{"compound": "Ca3P3N7", "space_group": "P2/c", "method": "r2SCAN meta-GGA", "max. polar LO freq. [1/cm]": 1215}